Computed values

According to HSE06 with spin-orbit coupling where it matters, averaged at 300 K, over all directions, Al3GaN4 in Pm has an average effective mass of holes with the HSE06 hybrid functional of 1.76 mₑ.
At the HSE06 with spin-orbit coupling where it matters, averaged at 300 K level, HfS3 in P21/m shows an average effective mass of holes with the HSE06 hybrid functional of 0.87 mₑ.
According to HSE06 with spin-orbit coupling where it matters, averaged at 300 K, over all directions, defect chalcopyrite zinc gallium telluride has an average effective mass of holes with the HSE06 hybrid functional of 0.53 mₑ.
At the HSE06 with spin-orbit coupling where it matters, averaged at 300 K, over all directions level, AgRhS2 in P2_1/m shows an average effective mass of holes with the HSE06 hybrid functional of 1.94 mₑ.